Simulation summary

Task: estimate the DFT (r2SCAN) result for D022 Ni$_3$Nb.
Answer: cell length a 3.606 Å, length of lattice vector c 7.415 Å, crystallographic density D$_x$ 9.264 g cm⁻³, mean distance to the closest neighbouring atom 2.550 Å, minimum first-shell distance around Ni 2.550 Å and longest Ni bond length in the first coordination shell 2.586 Å
As measured, it has a = 3.624, c = 7.406 Å (γ'' (body-centred tetragonal)).

Task: estimate the DFT-PBEsol result for YPt4CuGa2 (P4/mmm).
Answer: cell volume per atom 15.5 A^3/atom